| crystal | symmetry | theory | lowest ω_opt(Γ) (< 0 if imaginary) [cm^-1] | one-third of the trace of the high-frequency dielectric tensor | long-wavelength refractive index n∞ averaged over polarisation directions | birefringence (ne − no) |
|---|---|---|---|---|---|---|
| NiAs-type MgTe | P63/mmc | r2SCAN | 92.73 | 7.589 | 2.755 | 0.012 |